Computed values

With r2SCAN+rVV10, we obtain for a (100)-oriented NiCrTe4 surface (C2/m, No. 12) an E_vac − E_F of 5.09 eV.